## Ba3Mg2As4 (C2/m), at 3 GPa
r²SCAN results
maximum first-shell Ba–neighbour separation r_max: 3.572 angstrom
(V − V_0)/V_0: -6.005 %

## Ba2SrO3 (Immm, No. 71), under uniaxial strain of -3% in the [010] direction
r²SCAN results
maximum first-shell Ba–neighbour separation r_max: 2.865 angstrom
mean ε_trans: 0.827 %

## Ba2Ag2S2Se (C2/m, No. 12), -1.5% biaxial strain parallel to (001)
HSE results
maximum first-shell Ba–neighbour separation r_max: 3.740 angstrom
strain along the (001) plane normal: 0.920 %

## BaSr3Co2Pd2N2 (Fmmm), +0.5% biaxial strain in the (010) plane
r²SCAN results
maximum first-shell Ba–neighbour separation r_max: 2.840 angstrom
strain along the (010) plane normal: -0.274 %

## Ba2Sr3Pd (Immm, No. 71), -1.6% biaxial strain parallel to (001)
r²SCAN results
maximum first-shell Ba–neighbour separation r_max: 4.861 angstrom
strain along the (001) plane normal: 1.139 %

## BaZnTe2O7 (Ama2), at 5 GPa
r²SCAN results
maximum first-shell Ba–neighbour separation r_max: 2.945 angstrom
(V − V_0)/V_0: -5.463 %

## BaAs3 (C2/m, No. 12), -0.8% biaxial strain parallel to (001)
r²SCAN results
maximum first-shell Ba–neighbour separation r_max: 3.773 angstrom
strain along the (001) plane normal: 0.678 %

## Ba5P4 (Cmce, No. 64), +3% biaxial strain parallel to (001)
r²SCAN results
maximum first-shell Ba–neighbour separation r_max: 4.071 angstrom
strain along the (001) plane normal: -1.710 %

## Ba2Cu3AgO4 (C2/m, No. 12), external pressure of 1.5 GPa
HSE results
maximum first-shell Ba–neighbour separation r_max: 2.977 angstrom
(V − V_0)/V_0: -2.344 %

## Ba2Ag5LaSe5S (Cm, No. 8), +1% biaxial strain parallel to (010)
r²SCAN results
maximum first-shell Ba–neighbour separation r_max: 3.395 angstrom
strain along the (010) plane normal: -0.776 %

## Ba4SrAu2S7O (Cm), -1.5% biaxial strain in the (100) plane
HSE results
maximum first-shell Ba–neighbour separation r_max: 3.498 angstrom

## Ba4SeTe3 (Pmmm, No. 47), external pressure of 4.5 GPa
r²SCAN results
maximum first-shell Ba–neighbour separation r_max: 3.443 angstrom
(V − V_0)/V_0: -10.38 %

## Ba2Te2SeS (P1), +1.2% biaxial strain in the (001) plane
HSE results
maximum first-shell Ba–neighbour separation r_max: 3.653 angstrom
strain along the (001) plane normal: -1.161 %

## BaSrCaFeO5 (Imm2, No. 44), external pressure of 2 GPa
GGA-PBEsol results
maximum first-shell Ba–neighbour separation r_max: 2.872 angstrom
(V − V_0)/V_0: -1.615 %

## Ba2Bi3 (Immm, No. 71), +1% biaxial strain parallel to (001)
r²SCAN results
maximum first-shell Ba–neighbour separation r_max: 3.720 angstrom
strain along the (001) plane normal: -0.454 %

## BaSiP2O8 (C2/m), at 3 GPa
r²SCAN results
maximum first-shell Ba–neighbour separation r_max: 2.938 angstrom
(V − V_0)/V_0: -3.568 %